{"compound": "stannite Cu2CdSnS4", "space_group": "I-42m", "system": "V substituting for Sn, 1 in 4", "method": "r2SCAN", "unit cell dimension a [Å]": 5.562, "unit-cell edge length c [Å]": 10.77, "⟨d⟩ from the doped site to its 4 NNs [Å]": 2.260, "atomic volume change ΔΩ/Ω0 [%]": -1.848}
{"compound": "Al5TaTi4", "space_group": "P2/m, no. 10", "system": "Ta_Ti[0] center (next to 8 Al and 4 Ti), 30 atoms per supercell", "method": "r2SCAN", "average outward relaxation of the first-neighbor shell around the defect [Å]": 0.001, "max. displacement of host atoms [Å]": 0.017}